First-principles data

Within HSE06 on r2SCAN geometries, an In atom (bonded to 5 O; to 6 O without the defect; 2.98 Å from the defect) at an O vacancy holding one H (charge +1; as H on metal; the missing O was bonded to 1 In, 1 Ga and 2 Zn; nearest metals Zn at 1.7 Å, Zn at 1.8 Å, Ga at 2.1 Å, In at 3.0 Å and Zn at 3.2 Å) in non-crystalline InGaZnO4 formed by cooling at 3 kelvin per picosecond (remark: such values missed their lab check, which had only other elements; a learned potential made the glass; includes a lasting rearrangement of the glass) is found to have a quadrupole coupling C_Q of ¹¹⁵In of -324 MHz.